1. Ti₆CoIn₂ (P-62m, No. 189), Sn replacing In (Sn_{In}), substitution level 1/6: DFT-PBEsol energy of substitution -0.85 eV